Computed values

| crystal | space group | case | functional | remark | mean electron mass [electron masses] |
|---|---|---|---|---|---|
| LiAgF4 | P21/c | +1.5% uniaxial strain along [100] | DFT-r2SCAN | doubtful | 3.55 |